LaCuO2 (space group P63/mmc, No. 194) / HSE06 / E_form: -2.5 eV atom⁻¹
BaPdNiAl (space group R3m, No. 160) / MACE-MPA-0 (machine-learned potential) / lowest Γ-point phonon frequency excluding acoustic modes (imaginary reported as negative): 51.68 1/cm
Ti2RhAl3 (space group P3m1, No. 156) / HSE06 / lowest Γ-point phonon frequency excluding acoustic modes (imaginary reported as negative): 53.53 1/cm
YScIn2N4 (space group P4mm), -3% uniaxial strain along [001] / rSCAN / calculated minimum direct band gap: 1.093 eV